Calculated properties

harmonic transition-state theory on r2SCAN+rVV10//rev-vdW-DF2 run on reaction MoH2(cyclo[CCHCHCHCH])(Cp)* → MoH2(Cp)* + cyclo[CCHCHCHCH]* on Mo(321) (remark: the same calculation in rev-vdW-DF2 missed its lab check on barriers; an adsorbate's ring lies on the surface, and has nearly left its metal) finished: log10 of the forward rate constant in s⁻¹ at 200 °C = 8.3, log10 of the forward rate constant in s⁻¹ at 300 °C = 9.1, log10 of the forward rate constant in s⁻¹ at 400 °C = 9.7